First-principles data

| formula | symmetry | method | result |
|---|---|---|---|
| monoclinic Pt3Ag2Au4(130) slab | C2/m, No. 12 | r²SCAN+rVV10 | surface energy 1.64 J/m2 |
| tetragonal NbAlSb | P4/nmm, No. 129 | r²SCAN+rVV10 | calculated band gap 0.00 eV |